Simulation summary

formula & symmetry & case & method & remark & result \\
\hline
hexagonal CaY3(11-20) slab & P-6m2, #187 & 3.6 Å film & DFT-PBEsol & doubtful: the cells may differ in a second way, such as a distortion that only some of them made, so their differences needn't come from the stated change & density of states N(E) averaged over approximately E_F ± 0.2 eV 2.781 states/eV per atom \\
tetragonal LaNiAs2(100) slab & P4/nmm, #129 & 7.9 Å film & DFT-HSE06 & - & density of states N(E) averaged over approximately E_F ± 0.2 eV 0.442 states/eV per atom \\
monoclinic Sc2Zr3Ni2 & C2/m, #12 & - & DFT-PBEsol & - & density of states N(E) averaged over approximately E_F ± 0.2 eV 1.053 states/eV per atom \\
monoclinic ZrAg5(110) slab & C2/m, #12 & 11.0 Å film & DFT-HSE06 & - & density of states N(E) averaged over approximately E_F ± 0.2 eV 0.406 states/eV per atom \\
cubic CrMnIrSi(110) slab & F-43m, #216 & 4.1 Å film & HSEsol & - & density of states N(E) averaged over approximately E_F ± 0.2 eV 0.300 states/eV per atom; degree of spin polarisation around E_F -2.07 %; maximum spin magnetic moment on a single atom 4.410 μ_B \\
tetragonal Zr5Zn & P4/mmm, #123 & - & DFT-HSE06 & - & density of states N(E) averaged over approximately E_F ± 0.2 eV 1.014 states/eV per atom \\
tetragonal WRu4Al3(100) slab & I4/mmm, #139 & 4.2 Å film & r2SCAN+SOC & doubtful & density of states N(E) averaged over approximately E_F ± 0.2 eV 1.063 states/eV per atom \\
tetragonal Ru2CoAl2 & I4/mmm, #139 & - & DFT (LDA) & - & density of states N(E) averaged over approximately E_F ± 0.2 eV 0.911 states/eV per atom; degree of spin polarisation around E_F -13.79 %; isotropic shear modulus μ (Hill approximation) 107.2 GPa; Hill-averaged Young's modulus 275.0 GPa; elastic stiffness coefficient c11 290.9 GPa; elastic stiffness coefficient c12 196.0 GPa \\
rhombohedral NiAl6(10-11) slab & R-3, #148 & 13.8 Å film & DFT-PBEsol & - & density of states N(E) averaged over approximately E_F ± 0.2 eV 0.387 states/eV per atom \\
tetragonal BaMg2AuAg(100) slab & I4mm, #107 & 6.7 Å film & DFT-r2SCAN & - & density of states N(E) averaged over approximately E_F ± 0.2 eV 0.463 states/eV per atom \\
tetragonal TaNi(001) slab & P4/nmm, #129 & 5.8 Å film & r2SCAN+rVV10 & - & density of states N(E) averaged over approximately E_F ± 0.2 eV 1.459 states/eV per atom \\
MgY2S3 & - & (100) film, about 8 Å thick ({110} on the underlying cubic axes), with Sc for the outermost Y & DFT-r2SCAN & - & density of states N(E) averaged over approximately E_F ± 0.2 eV 0.537 states/eV per atom \\
tetragonal TiTaIr2(110) slab & P4/mmm, #123 & 4.1 Å film & DFT-PBEsol & - & density of states N(E) averaged over approximately E_F ± 0.2 eV 1.067 states/eV per atom \\
In2Te & C2/m & (001) surface, 12.4 Å film & optPBE-vdW & - & density of states N(E) averaged over approximately E_F ± 0.2 eV 0.248 states/eV per atom \\
monoclinic Pd2Au6Al(100) slab & C2/m, #12 & 21.1 Å film & DFT-r2SCAN & - & density of states N(E) averaged over approximately E_F ± 0.2 eV 0.305 states/eV per atom \\
Hf2N & Pnnm & (001) surface, 9.6 Å film & DFT-PBEsol & - & density of states N(E) averaged over approximately E_F ± 0.2 eV 0.617 states/eV per atom \\
monoclinic SrPt2SnAs(010) slab & P21/m, #11 & 8.9 Å film & rMS-RPBEl & - & density of states N(E) averaged over approximately E_F ± 0.2 eV 0.495 states/eV per atom \\
tetragonal Ag4SnSb(110) slab & P4/mmm, #123 & 10.5 Å film & DFT-PBEsol & - & density of states N(E) averaged over approximately E_F ± 0.2 eV 0.268 states/eV per atom \\
tetragonal Ir4RhAl5(110) slab & P4/mmm, #123 & 6.3 Å film & rMS-RPBEl & doubtful & density of states N(E) averaged over approximately E_F ± 0.2 eV 0.465 states/eV per atom \\
rhombohedral Ti2AlC(11-20) slab & R3m, #160 & 6.1 Å film & r2SCAN+D3(BJ)-ATM & - & density of states N(E) averaged over approximately E_F ± 0.2 eV 0.771 states/eV per atom \\
IrCo4Al5 & P4/mmm & (110) surface, 6.1 Å film & DFT-PBEsol & - & density of states N(E) averaged over approximately E_F ± 0.2 eV 0.802 states/eV per atom \\
tetragonal SrPdAgSi2 & I-4m2, #119 & - & DFT-r2SCAN & - & density of states N(E) averaged over approximately E_F ± 0.2 eV 0.401 states/eV per atom \\
Sc6Sn2O & - & (0001) film, about 10 Å thick (on the ordered crystal's own axes) & DFT-r2SCAN & - & density of states N(E) averaged over approximately E_F ± 0.2 eV 1.187 states/eV per atom \\
Sc5TiIn6 & Immm & (001) surface, 19.9 Å film & SOGGA & - & density of states N(E) averaged over approximately E_F ± 0.2 eV 0.859 states/eV per atom; degree of spin polarisation around E_F 9.22 %; maximum spin magnetic moment on a single atom 1.030 μ_B \\
tetragonal SrRu2GeAs & I4mm, #107 & - & DFT (LDA) & - & density of states N(E) averaged over approximately E_F ± 0.2 eV 0.499 states/eV per atom \\
tetragonal RuRh2(001) slab & I4/mmm, #139 & 5.7 Å film & DFT-PBEsol & - & density of states N(E) averaged over approximately E_F ± 0.2 eV 1.303 states/eV per atom \\
monoclinic LaSc2Rh9(100) slab & C2/m, #12 & 12.6 Å film & DFT-r2SCAN & - & density of states N(E) averaged over approximately E_F ± 0.2 eV 0.918 states/eV per atom \\
cubic Ba2Sr6Au(111) slab & Fm-3m, #225 & 7.0 Å film & DFT-HSE06 & doubtful & density of states N(E) averaged over approximately E_F ± 0.2 eV 0.908 states/eV per atom \\
tetragonal TiZnBi & I4/mmm, #139 & - & r2SCAN+SOC & - & density of states N(E) averaged over approximately E_F ± 0.2 eV 0.579 states/eV per atom \\
IrCo2Ni & - & (11-20) film, about 8 Å thick & TM & - & density of states N(E) averaged over approximately E_F ± 0.2 eV 1.149 states/eV per atom; degree of spin polarisation around E_F -49.36 %; maximum spin magnetic moment on a single atom 2.026 μ_B \\
BaMgAgGa & R3m & - & DFT-HSE06 & - & density of states N(E) averaged over approximately E_F ± 0.2 eV 0.528 states/eV per atom; mean Fermi speed 3.903 10⁵ m/s \\
ScPtGaAl & - & (110) film, about 12 Å thick (on the ordered crystal's own axes) & HSE12s & - & density of states N(E) averaged over approximately E_F ± 0.2 eV 0.407 states/eV per atom \\